{"formula": "SnBr2", "sg": "No. 62", "case": "uniaxial strain ε = -3% along [001]", "xc": "LDA", "calculated VBM–CBM gap [eV]": 2.27, "observed": "unstrained SnBr2 (Pnma): band gap = 3.4 eV"}
{"formula": "Ag8Li", "sg": "P-3m1", "xc": "SevenNet-l3i5 (machine-learned potential)", "V/N [Å³/atom]": 17.8}
{"formula": "AlInZrV", "sg": "No. 99", "xc": "r²SCAN", "DOS near EF (about ±0.2 eV) [states/eV per atom]": 0.602}
{"formula": "Pt2Pd2GeSi3", "sg": "Pm", "xc": "MACE-MPA-0 (machine-learned potential)", "V/N [Å³/atom]": 15.4}
{"formula": "Ru6AgCu", "sg": "C2/m", "case": "on the lattice of Co6AgCu", "xc": "GGA-PBEsol", "DOS near EF (about ±0.2 eV) [states/eV per atom]": 1.070}
{"formula": "Bi4Au3La3", "sg": "No. 220", "case": "P = 1 GPa", "xc": "PET-OMat-S (machine-learned potential)", "V/N [Å³/atom]": 28.0}
{"formula": "NiInNa2F8", "sg": "No. 10", "xc": "MS1", "remark": "doubtful: it includes the strain energy of another functional's geometry", "ΔHf [eV/atom]": -2.39}
{"formula": "Ca3Ag2Sn2As4", "sg": "P-3m1", "case": "-0.5% biaxial strain in the (0001) plane", "xc": "HSE", "DOS near EF (about ±0.4 eV) [states/eV per atom]": 0.090}